We ran r²SCAN on LiNbO3-type ZnPbO₃ and found that its field gradient Vzz (Pb) is 10.3 ×10²¹ V/m², its field gradient's asymmetry (Pb) is 0.00, its field gradient Vzz (Zn) is 3.13 ×10²¹ V/m², its field gradient's asymmetry (Zn) is 0.00, its quadrupole coupling size (Zn) is 9.22 MHz and its highest NQR line (Zn) is 2.77 MHz.